Calculated properties

Pt(O2CH)(g) + e⁻ → Pt(g) + O2CH⁻(g)
functional: r2SCAN-D4//ωB97X-D3(BJ)
remark: not checked against measurements; a ground state's spin is unsure
thermodynamic threshold energy at 0 K: -0.20 eV

formation of the IrOI⁺/O⁻ ion pair in electron collisions with free IrO2I molecules
functional: r2SCAN-D4//ωB97X-D3(BJ)
remark: not checked against measurements; a ground state's spin is unsure
thermodynamic threshold energy at 0 K: 13.10 eV

dissociative electron ionisation of an isolated MoFCl molecule giving neutral MoCl, F⁺ and 2 outgoing electrons
functional: r2SCAN-D4//ωB97X-D3(BJ)
remark: not checked against measurements
thermodynamic threshold energy at 0 K: 22.65 eV

gas-phase ion-pair formation e⁻ + NEt2 → CH3CHNCH2CH3⁺ + H⁻ + e⁻, parent molecule: diethylaminyl radical
functional: B2GP-PLYP-D3(BJ)//ωB97X-D3(BJ)
remark: not checked against measurements
thermodynamic threshold energy at 0 K: 9.23 eV

gas-phase negative ion formation via e⁻ + LuF3 → LuF2⁻ + F
functional: r2SCAN-D4//ωB97X-D3(BJ)
remark: not checked against measurements
thermodynamic threshold energy at 0 K: 5.21 eV

the gas-phase dissociative electron attachment e⁻ + Ir(MeCp)(C2H4) → Ir(MeCp)⁻ + C2H4
functional: r2SCAN-D4//ωB97X-D3(BJ)
remark: not checked against measurements
thermodynamic threshold energy at 0 K: 1.90 eV

gas-phase dissociative ionization e⁻ + MoO2(OMe)2 → MoO(OMe)2 + O⁺ + 2 e⁻
functional: CCSD(T)//ωB97X-D3(BJ)
remark: not checked against measurements; some of this molecule's thresholds have a large triples correction; a ground state's spin is unsure
thermodynamic threshold energy at 0 K: 20.11 eV

gas-phase negative ion formation via e⁻ + CFClBrI → CFClBr⁻ + I
functional: r2SCAN-D4//ωB97X-D3(BJ)
remark: not checked against measurements
thermodynamic threshold energy at 0 K: -0.42 eV

gas-phase dissociative electron attachment e⁻ + Me2SO2 → CH3SO2 + CH3⁻, parent molecule: dimethyl sulfone
functional: r2SCAN-D4//ωB97X-D3(BJ)
remark: not checked against measurements
thermodynamic threshold energy at 0 K: 2.81 eV

fragmentation of an isolated Co(SiCl3)(CO)3 molecule into Co(SiCl3)(CO)2⁻ and CO upon electron attachment
functional: r2SCAN-D4//ωB97X-D3(BJ)
remark: not checked against measurements; the double hybrid and the other functionals disagree
thermodynamic threshold energy at 0 K: -0.84 eV

gas-phase ion-pair formation e⁻ + Ga(O)Me → GaMe⁺ + O⁻ + e⁻
functional: CCSD(T)//ωB97X-D3(BJ)
remark: not checked against measurements
thermodynamic threshold energy at 0 K: 10.94 eV

the gas-phase dissociative electron attachment e⁻ + MoF3Cl2 → MoF3Cl⁻ + Cl
functional: CCSD(T)//ωB97X-D3(BJ)
remark: not checked against measurements; some of this molecule's thresholds have a large triples correction
thermodynamic threshold energy at 0 K: -0.13 eV

the gas-phase dissociative electron attachment e⁻ + ReO2H → Re(O)H + O⁻
functional: PBE0-D3(BJ)//ωB97X-D3(BJ)
remark: not checked against measurements; a ground state's spin is unsure
thermodynamic threshold energy at 0 K: 5.36 eV

the gas-phase dissociative electron attachment e⁻ + RuO(OH) → Ru(OH)⁻ + O
functional: ωB97M-V//ωB97X-D3(BJ)
remark: not checked against measurements; a ground state's spin is unsure
thermodynamic threshold energy at 0 K: 4.24 eV

gas-phase negative ion formation via e⁻ + GeCl2(C2H4) → GeCl(C2H4) + Cl⁻
functional: r2SCAN-D4//ωB97X-D3(BJ)
remark: not checked against measurements
thermodynamic threshold energy at 0 K: -0.07 eV

the gas-phase ion-pair formation e⁻ + (SiH3)2O → SiH3⁻ + SiH3O⁺ (rearranged) + e⁻
functional: r2SCAN-D4//ωB97X-D3(BJ)
remark: not checked against measurements
thermodynamic threshold energy at 0 K: 10.27 eV

gas-phase dissociative electron attachment e⁻ + TiEt → Ti + C2H5⁻
functional: PBE0-D3(BJ)//ωB97X-D3(BJ)
remark: not checked against measurements; a ground state's spin is unsure
thermodynamic threshold energy at 0 K: 2.59 eV

gas-phase negative ion formation via e⁻ + SeO2Br2 → SeO2Br⁻ + Br
functional: PBE0-D3(BJ)//ωB97X-D3(BJ)
remark: not checked against measurements
thermodynamic threshold energy at 0 K: -2.84 eV

formation of the CBr⁺/H⁻ ion pair in electron collisions with free CHBr molecules
functional: r2SCAN-D4//ωB97X-D3(BJ)
remark: not checked against measurements; a ground state's spin is unsure
thermodynamic threshold energy at 0 K: 11.67 eV

dissociative electron ionisation of an isolated CaF2 molecule giving neutral CaF, F⁺ and 2 outgoing electrons
functional: PBE0-D3(BJ)//ωB97X-D3(BJ)
remark: not checked against measurements
thermodynamic threshold energy at 0 K: 23.25 eV

the gas-phase dissociative ionization e⁻ + Al(OH)3 → Al(OH)2 + OH⁺ + 2 e⁻
functional: PBE0-D3(BJ)//ωB97X-D3(BJ)
remark: not checked against measurements
thermodynamic threshold energy at 0 K: 18.22 eV

dissociative electron ionisation of an isolated NCO molecule giving neutral CN, O⁺ and 2 outgoing electrons, parent molecule: the neutral radical of the isocyanato ligand
functional: CCSD(T)//ωB97X-D3(BJ)
remark: not checked against measurements
thermodynamic threshold energy at 0 K: 19.19 eV

gas-phase dissociative ionization e⁻ + SiCl2(NEtMe) → SiCl(NEtMe) + Cl⁺ + 2 e⁻
functional: CCSD(T)//ωB97X-D3(BJ)
remark: not checked against measurements
thermodynamic threshold energy at 0 K: 15.51 eV

gas-phase negative ion formation via e⁻ + LaH2(NH2) → LaH(NH2)⁻ + H
functional: ωB97M-V//ωB97X-D3(BJ)
remark: not checked against measurements
thermodynamic threshold energy at 0 K: 2.34 eV